DFT results

According to r2SCAN+rVV10, WPtNi2Al4 in R3m (+0.75% uniaxial strain along [11-20]) has a near-Fermi-level density of states (DOS, window half-width ≈ 0.2 eV) of 0.517 states/eV per atom, an elastic strain energy of 0.376 meV per atom and a uniaxial stress (+ tensile, − compressive) of 1.220 GPa. At the PET-MAD-S 1.6 (machine-learned potential) level, Mg2TiSiN4 in Pmn21 (+1.5% biaxial strain in the (001) plane, other dimensions held) shows an elastic strain energy of 5.927 meV per atom and a half-trace of the in-plane stress tensor (compression negative) of 5.338 GPa. According to HSE06 hybrid DFT, RbSrSb in P63/mmc has a theoretical E_g (direct) of 1.131 eV and a hole effective mass (harmonic mean over directions) of 0.175 m_e. According to r2SCAN meta-GGA, CuAgCo₂ in P4mm, tetragonal has a magnetic moment of 0.91 Bohr magnetons per atom.